First-principles data

Q: What does r2SCAN+rVV10 with HSE06 band edges give for the SrCl2(111)/hexagonal MoS2(0001) interface?
A: The VBO (SrCl2 − MoS2) is -2.44 eV and the CBO (SrCl2 − MoS2) is 2.76 eV.

Q: What does r2SCAN+rVV10 give for KMgF3(110) on top of GaP(110), fit 2?
A: The interfacial work of separation is 0.861 J/m^2, the d_min (film–substrate) is 2.06 Å and the interface dipole barrier is -1.29 eV.

Task: estimate the r2SCAN+rVV10 result for body-centered cubic W(110) on top of BAs(110).
Answer: d_min (film–substrate) 2.16 Å and interface dipole barrier 0.142 eV

Q: What does r2SCAN+rVV10 give for hexagonal CdSe(0001)A on top of Bi2GeTe4(0001)?
A: The interfacial work of separation is 0.349 J/m^2, the d_min (film–substrate) is 3.20 Å and the interface dipole barrier is 0.442 eV.

Q: What does r2SCAN+rVV10 give for I41md TaAs(001) on P42/nmc HfO2(001) (remark: this method failed a lab check: work of separation)?
A: The interfacial work of separation is 0.519 J/m^2.

Task: estimate the derived from HSE06 and from an estimate of the branch point (r2SCAN) result for orthorhombic CdIn3GeN5 (space group C222_1).
Answer: shifted branch point energy E_BP above the conduction band edge 0.76 eV

Task: estimate the r2SCAN+rVV10 with HSE06 band edges result for MgBr2(0001) with a TiN(100) overlayer (remark: this method failed a lab check: a barrier's change between two metals on one substrate).
Answer: Schottky barrier to the conduction band 0.168 eV and Schottky barrier to the valence band 5.29 eV

Q: What does HSE06+SOC give for an In0.125Ga0.875As0.8125P0.1875/AlxGa1−xAs (x = 0.5) heterostructure on GaAs(001)?
A: The CBO (Al0.5Ga0.5As − In0.125Ga0.875As0.8125P0.1875) is 0.411 eV, the VBO (In0.125Ga0.875As0.8125P0.1875 − Al0.5Ga0.5As) is 0.243 eV, the calculated band gap of In0.125Ga0.875As0.8125P0.1875 is 1.30 eV and the calculated band gap of Al0.5Ga0.5As is 1.96 eV.

Task: estimate the r2SCAN+rVV10 result for LiPb(01-12) on top of Ta2O5(100) (remark: this method failed a lab check: work of separation).
Answer: interfacial work of separation 0.958 J/m^2

Q: What does r2SCAN+rVV10 with HSE06 band edges give for orthorhombic CaSnO3(100) with a Pt(110) overlayer, fit 2 (remark: this method failed a lab check: a barrier's change between two metals on one substrate)?
A: The Schottky barrier to the conduction band is 1.72 eV and the Schottky barrier to the valence band is 2.49 eV.

Task: estimate the r2SCAN+rVV10 result for LaS(100) on top of ScAl3(100).
Answer: interfacial work of separation 1.90 J/m^2, d_min (film–substrate) 2.69 Å and work function difference (LaS minus ScAl3) -1.64 eV

Q: What does r2SCAN meta-GGA give for a TaC contact to GaP(100)?
A: The interfacial energy per unit area (γ_int) is 0.962 J/m^2.

Q: What does r2SCAN with HSE06 band edges give for a Sc3Si5 contact to ZnS(110) (remark: this method failed a lab check: a barrier's change between two contacts on one III–V crystal; this method failed a lab check: a barrier's change between two nitrides or other such compounds on Si or Ge)?
A: The Schottky barrier to the conduction band is 0.883 eV and the Schottky barrier to the valence band is 2.48 eV.

Q: What does r2SCAN+rVV10 give for ZnGa2Se4(100) on top of SiO2(001) (P4_12_12)?
A: The d_min (film–substrate) is 1.86 Å.

Task: estimate the r2SCAN meta-GGA result for tetragonal Sc3ZrO (space group P4/mmm).
Answer: calculated density 4.26 g cm⁻³, energy above the convex hull of competing phases 110 meV/atom, energy of cohesion 5.30 eV atom⁻¹ and total DOS at the Fermi energy 1.02 per eV per atom

Task: estimate the r2SCAN+rVV10 result for FeRh(110) on top of cubic CuI(110).
Answer: d_min (film–substrate) 2.42 Å and interface dipole barrier 0.751 eV

Task: estimate the r2SCAN+rVV10 with HSE06 band edges result for the NaBr(100)/AlO2H(100) interface.
Answer: VBO (NaBr − AlO2H) 1.15 eV and CBO (NaBr − AlO2H) -1.36 eV

Task: estimate the r2SCAN+rVV10 with HSE06 band edges result for SnO2(110) with a PtCoO2(01-12) overlayer, fit 3 (remark: this method failed a lab check: a barrier's change between two metals on one substrate).
Answer: Schottky barrier to the conduction band -0.0923 eV and Schottky barrier to the valence band 2.95 eV

Task: estimate the r2SCAN+rVV10 with HSE06 band edges result for BaO(100) with a Pt(100) overlayer (remark: this method failed a lab check: a barrier's change between two metals on one substrate).
Answer: Schottky barrier to the conduction band 0.873 eV and Schottky barrier to the valence band 2.35 eV

Q: What does r2SCAN+rVV10 with HSE06 band edges give for the SrO2(001)/KrF2(101) interface?
A: The VBO (SrO2 − KrF2) is 1.24 eV and the CBO (SrO2 − KrF2) is 1.30 eV.

Q: What does r2SCAN+rVV10 give for P42/mnm IrO2(110) on P42/mnm ZnSb2O6(100), fit 3 (remark: this method failed a lab check: work of separation)?
A: The interfacial work of separation is 1.43 J/m^2.

Task: estimate the r2SCAN+rVV10 result for RbBr(100) on top of CsPbF3(100), fit 3.
Answer: interfacial work of separation 0.262 J/m^2, d_min (film–substrate) 2.74 Å and interface dipole barrier 0.599 eV

Task: estimate the r2SCAN+rVV10 result for NbIr3(110) on top of cubic ZnS(110).
Answer: d_min (film–substrate) 2.24 Å and interface dipole barrier -0.0687 eV

Task: estimate the r2SCAN meta-GGA result for VGe2 on Ge(110).
Answer: interfacial energy per unit area (γ_int) 0.906 J/m^2